Calculated properties

[r2SCAN meta-GGA] SrMgAmRuO6 (Pc, monoclinic): modulus of the Am atomic spin moment with SO coupling = 5.11 μ_B, modulus of the Ru atomic spin moment with SO coupling = 1.47 μ_B, modulus of the O atomic spin moment with SO coupling = 0.14 μ_B, total spin moment (SOC included) = 2.85 μB per formula unit
[r2SCAN meta-GGA] MgPdIr2O6 (Cmmm, orthorhombic): modulus of the Ir atomic spin moment with SO coupling = 0.29 μ_B, total spin moment (SOC included) = 1.21 μB per formula unit